DFT results

We ran GGA-PBEsol on AgMg2GaSe4 (space group I-42m) and found that its volume is 25.2 Å³/atom. When Lu2CuAl3 (space group P3m1) is calculated with GGA-PBEsol, the resistivity at 300 K is 30.4 μΩ cm.